Computed values

formula & space group & method & result \\
\hline
Ba12Cl5F19 & P-62m & r2SCAN meta-GGA & stiffness coefficient c11 89.6 GPa; stiffness coefficient c12 45.0 GPa; stiffness coefficient c13 38.0 GPa; stiffness coefficient c33 81.9 GPa; stiffness coefficient c44 20.5 GPa \\
Ca3Pd3Ga8 & Immm & r2SCAN meta-GGA & stiffness coefficient c11 141 GPa; stiffness coefficient c12 46.8 GPa; stiffness coefficient c13 42.9 GPa; stiffness coefficient c22 118 GPa; stiffness coefficient c23 49.7 GPa; stiffness coefficient c33 152 GPa \\
Ba6BiTe2I3 & C2/m & r2SCAN+rVV10 & stiffness coefficient c46 11.9 GPa \\
Pt3Bi4 & C2/m & r2SCAN+rVV10 & stiffness coefficient c44 29.1 GPa; stiffness coefficient c55 31.1 GPa; stiffness coefficient c66 29.2 GPa; stiffness coefficient c15 -15.8 GPa; stiffness coefficient c25 0.1 GPa; stiffness coefficient c35 5.3 GPa \\
Ca3Zn2Ge4 & C2/m & r2SCAN meta-GGA & stiffness coefficient c44 36.8 GPa; stiffness coefficient c55 35.1 GPa; stiffness coefficient c66 56.5 GPa; stiffness coefficient c15 4.5 GPa; stiffness coefficient c25 -4.7 GPa; stiffness coefficient c35 -4.1 GPa \\
GaAlO3 & Pna2_1 & r2SCAN meta-GGA & stiffness coefficient c44 91.5 GPa; stiffness coefficient c55 66.9 GPa; stiffness coefficient c66 114 GPa \\
KAu(IO3)4 & P1 & r2SCAN meta-GGA & stiffness coefficient c44 23.8 GPa; stiffness coefficient c55 9.8 GPa; stiffness coefficient c66 11.6 GPa; stiffness coefficient c14 0.2 GPa; stiffness coefficient c15 0.1 GPa; stiffness coefficient c16 1.5 GPa \\
Na4Ge2Te5 & P-1 & r2SCAN+rVV10 & stiffness coefficient c44 12.7 GPa; stiffness coefficient c55 11.9 GPa; stiffness coefficient c66 12.6 GPa; stiffness coefficient c14 -0.1 GPa; stiffness coefficient c15 -0.2 GPa; stiffness coefficient c16 1.1 GPa \\
Ba3Fe3NbSi2O14 & P321 & r2SCAN+U & stiffness coefficient c11 129 GPa; stiffness coefficient c12 62.2 GPa; stiffness coefficient c13 70.9 GPa; stiffness coefficient c33 163 GPa; stiffness coefficient c44 48.9 GPa; stiffness coefficient c14 7.3 GPa \\
Mg3HgO4 & Cmmm & r2SCAN meta-GGA & stiffness coefficient c11 260 GPa; stiffness coefficient c12 134 GPa; stiffness coefficient c13 72.9 GPa; stiffness coefficient c22 224 GPa; stiffness coefficient c23 109 GPa; stiffness coefficient c33 269 GPa \\
BaSr2Ag4 & Immm & r2SCAN meta-GGA & stiffness coefficient c11 42.4 GPa; stiffness coefficient c12 24.7 GPa; stiffness coefficient c13 21.9 GPa; stiffness coefficient c22 53.9 GPa; stiffness coefficient c23 28.0 GPa; stiffness coefficient c33 51.2 GPa \\
BiSbAs2 & Pm & r2SCAN+rVV10 & stiffness coefficient c46 11.7 GPa \\
Ag4P3Se4 & P-1 & r2SCAN meta-GGA & stiffness coefficient c11 56.6 GPa; stiffness coefficient c12 14.6 GPa; stiffness coefficient c13 17.9 GPa; stiffness coefficient c22 48.7 GPa; stiffness coefficient c23 26.3 GPa; stiffness coefficient c33 59.8 GPa \\
Pd3Al2 & I4/mmm & r2SCAN meta-GGA & stiffness coefficient c11 200 GPa; stiffness coefficient c12 168 GPa; stiffness coefficient c13 138 GPa; stiffness coefficient c33 236 GPa; stiffness coefficient c44 85.9 GPa; stiffness coefficient c66 88.4 GPa \\
Y6PdAg5 & Cmmm & r2SCAN meta-GGA & stiffness coefficient c44 32.7 GPa; stiffness coefficient c55 32.4 GPa; stiffness coefficient c66 26.4 GPa \\
C12H14N2 & P21 & r2SCAN+rVV10 & stiffness coefficient c11 15.4 GPa; stiffness coefficient c12 11.9 GPa; stiffness coefficient c13 9.4 GPa; stiffness coefficient c22 12.2 GPa; stiffness coefficient c23 11.6 GPa; stiffness coefficient c33 20.1 GPa \\
Ba6Y2Ti4O17 & P63/mmc & r2SCAN meta-GGA & stiffness coefficient c11 184 GPa; stiffness coefficient c12 67.2 GPa; stiffness coefficient c13 68.4 GPa; stiffness coefficient c33 242 GPa; stiffness coefficient c44 46.2 GPa \\
β-FeB & Pnma & r2SCAN meta-GGA & stiffness coefficient c11 361 GPa; stiffness coefficient c12 175 GPa; stiffness coefficient c13 124 GPa; stiffness coefficient c22 496 GPa; stiffness coefficient c23 120 GPa; stiffness coefficient c33 459 GPa \\
Al2Te2BrCl & Cm & r2SCAN+rVV10 & stiffness coefficient c46 1.4 GPa \\
Sr2ZnGe2Si & P63/mmc & r2SCAN meta-GGA & stiffness coefficient c11 116 GPa; stiffness coefficient c12 32.7 GPa; stiffness coefficient c13 30.1 GPa; stiffness coefficient c33 74.0 GPa; stiffness coefficient c44 40.5 GPa \\
BaCaSi2 & Pmc2_1 & r2SCAN meta-GGA & stiffness coefficient c11 98.5 GPa; stiffness coefficient c12 20.1 GPa; stiffness coefficient c13 23.6 GPa; stiffness coefficient c22 49.7 GPa; stiffness coefficient c23 26.6 GPa; stiffness coefficient c33 85.7 GPa \\
La5NbN6 & C2/m & r2SCAN meta-GGA & stiffness coefficient c44 76.9 GPa; stiffness coefficient c55 81.7 GPa; stiffness coefficient c66 68.8 GPa; stiffness coefficient c15 5.6 GPa; stiffness coefficient c25 -5.5 GPa; stiffness coefficient c35 1.3 GPa \\
ErZnSn2 & P4/nmm & r2SCAN meta-GGA & stiffness coefficient c11 118 GPa; stiffness coefficient c12 56.3 GPa; stiffness coefficient c13 46.5 GPa; stiffness coefficient c33 95.2 GPa; stiffness coefficient c44 30.4 GPa; stiffness coefficient c66 55.0 GPa \\
Au3InAl & P21/m & r2SCAN meta-GGA & stiffness coefficient c11 153 GPa; stiffness coefficient c12 84.0 GPa; stiffness coefficient c13 78.4 GPa; stiffness coefficient c22 110 GPa; stiffness coefficient c23 62.6 GPa; stiffness coefficient c33 130 GPa \\
C16H14N2O4Zn & P-1 & r2SCAN+rVV10 & stiffness coefficient c24 -1.7 GPa; stiffness coefficient c25 7.7 GPa; stiffness coefficient c26 3.7 GPa; stiffness coefficient c34 -1.4 GPa; stiffness coefficient c35 3.7 GPa; stiffness coefficient c36 -1.5 GPa \\
Hf6Zn23Si & Fm-3m & r2SCAN meta-GGA & stiffness coefficient c11 184 GPa; stiffness coefficient c12 84.9 GPa; stiffness coefficient c44 79.2 GPa \\
CaNb2O6 & C2/m & r2SCAN meta-GGA & stiffness coefficient c11 161 GPa; stiffness coefficient c12 81.8 GPa; stiffness coefficient c13 73.2 GPa; stiffness coefficient c22 253 GPa; stiffness coefficient c23 52.9 GPa; stiffness coefficient c33 130 GPa \\
BaLa4Se5 & C2/m & r2SCAN+rVV10 & stiffness coefficient c46 -21.8 GPa \\
BaYAgTe3 & P2_1/m & r2SCAN+rVV10 & stiffness coefficient c11 45.4 GPa; stiffness coefficient c12 26.3 GPa; stiffness coefficient c13 26.9 GPa; stiffness coefficient c22 78.8 GPa; stiffness coefficient c23 23.4 GPa; stiffness coefficient c33 67.3 GPa \\
Y4ZnIn & P4/mmm & r2SCAN meta-GGA & stiffness coefficient c11 92.5 GPa; stiffness coefficient c12 27.0 GPa; stiffness coefficient c13 40.8 GPa; stiffness coefficient c33 72.9 GPa; stiffness coefficient c44 48.9 GPa; stiffness coefficient c66 38.5 GPa \\
Ba2La3Te6 & C2/m & r2SCAN+rVV10 & stiffness coefficient c11 60.6 GPa; stiffness coefficient c12 17.8 GPa; stiffness coefficient c13 25.3 GPa; stiffness coefficient c22 60.3 GPa; stiffness coefficient c23 25.2 GPa; stiffness coefficient c33 50.5 GPa \\
Mn(CO3)2 & P2_1/c & r2SCAN+U & stiffness coefficient c46 1.0 GPa \\